DFT results

1. tetragonal Ru2Al3 (No. 139), vacancy-mediated migration of molybdenum, substitutional on the Ru site, paired with V_Ru: r²SCAN (remark: this method missed its lab check; an upper bound) E_a for diffusion at constant c_v 2.93 eV